{"compound": "short-circuited metal-insulator-metal stack (metal: W(110), insulator: wurtzite Al0.67Sc0.33N(0001))", "system": "8 cation planes thick, ordered alloy with zigzag chains of the rarer cation, bcc W strained to fit the film, abrupt single-domain model, with 1 N added for each outermost cation at its top interface, polarized away from the top interface, planes counted from the interface that the polarization points away from", "method": "r2SCAN+rVV10", "remark": "not checked against measurements; an electrode reconstructed", "LDOS at E_F (cation plane 7) [per eV per cation]": 0.0089, "LDOS at E_F (cation plane 8) [per eV per cation]": 0.038}